Calculated properties

| Formula | Space group | System | Functional | Remark | Result |
|---|---|---|---|---|---|
| monoclinic HfO2 | - | F at the O position neighboring Y at the Hf position, q = +1, S = 1/2, 3-fold coordinated O site with a mean Hf–O distance of 2.08 Å, approximate C1 symmetry | DD-PBE0 on HSE06 geometries | - | integrated spin density summed over all F sites 0.00 electrons; integrated spin density summed over all Hf sites -0.04 electrons; integrated spin density summed over all O sites 1.03 electrons; integrated spin density summed over all Y sites 0.00 electrons |
| wurtzite GaN | #186 | F at the N position neighboring Fe at the Ga position, +1 charge state, spin-2, near-Cs symmetry | r2SCAN on HSE06 geometries | - | integrated spin density summed over all F sites 0.00 electrons; integrated spin density summed over all Fe sites 3.56 electrons; integrated spin density summed over all Ga sites 0.06 electrons; integrated spin density summed over all N sites 0.38 electrons |
| HfZrO4 | Pc | F on O's site next to Y on Zr's site, polar orthorhombic phase, Hf and Zr in alternate (001) planes, charge -1, spin 1/2, on the O site with 1 Hf and 2 Zr at a mean 2.11 Å, about C1 symmetry | r2SCAN on HSE06 geometries | this charge is never the stable one | integrated spin density summed over all F sites 0.02 electrons; integrated spin density summed over all Hf sites 0.13 electrons; integrated spin density summed over all O sites 0.28 electrons; integrated spin density summed over all Y sites 0.00 electrons; integrated spin density summed over all Zr sites 0.58 electrons |
| alpha-quartz SiO2 | - | F at the O position neighboring S at the O position, 0 charge state, S = 1/2, symmetry close to C1 | PBEsol on HSE06 geometries | this charge is never the stable one | integrated spin density summed over all F sites 0.00 electrons; integrated spin density summed over all O sites 0.28 electrons; integrated spin density summed over all S sites 0.13 electrons; integrated spin density summed over all Si sites 0.58 electrons |